{"formula": "Ca₂SrTe₃", "sg": "Immm, No. 71", "case": "electron self-trapping", "xc": "r2SCAN+rVV10", "remark": "no self-trapped carrier was found", "trapping energy [eV]": 0.00}
{"formula": "Be2Te7Cl6", "sg": "Pnnm", "case": "self-trapped electron", "xc": "r2SCAN+rVV10", "trapping energy [eV]": 0.17, "level below conduction band [eV]": 0.75, "distortion energy [eV]": 0.58, "hopping barrier [eV]": 0.16}